DFT results

Task: estimate the DFT-r2SCAN result for the Ca interstitial in ZrSiO$_{4}$ (zirconium silicate) (space group I4$_{1}$/amd) (most stable configuration on the diffusion path) (remark: not checked against measurements).
Answer: ΔV$_{rel}$ (q = +2, E$_{F}$ = E$_{V}$) 16.9 Å³ and relaxation volume (charge state +2, electron reservoir at the CBM) 25.7 Å³

Q: What does DFT-r2SCAN give for an O atom (bonded to 3 In; 3.73 Å from the defect) at an O vacancy holding two H (charge +2; as one H on metal and a hydroxyl; the missing O was bonded to 3 In and 1 Ga; nearest metals Ga at 1.8 Å, In at 2.2 Å, In at 2.5 Å, In at 2.8 Å and In at 3.6 Å) in In-Ga-Zn oxide (amorphous, 10:1:1 metal atomic ratio) (remark: such values missed their lab check; a learned potential made the glass; includes a lasting rearrangement of the glass)?
A: The ¹⁷O NMR quadrupolar coupling parameter C_Q is 5.75 MHz and the electric field gradient asymmetry parameter is 0.62.